Simulation summary

* Y₃AsSe₃ in #221, substitutional chlorine on the selenium site: derived from HSE06, and from a hydrogen-like model (on r2SCAN+rVV10's band mass), and from the study of a defect (r2SCAN+rVV10, against HSE06's band edges) formation energy of ionised Cl at the conduction-band bottom -0.05 eV
* Bi₄As₂Se₃ in #164, substitutional chlorine on the selenium site: derived from HSE06, and from a hydrogen-like model (on r2SCAN+rVV10's band mass), and from the study of a defect (r2SCAN+rVV10, against HSE06's band edges) formation energy of ionised Cl at the conduction-band bottom 0.15 eV